First-principles data

Compound	Symmetry	Functional	Electronic permittivity by r2SCAN
Na₂MgGeO₄	Pc	r2SCAN	2.59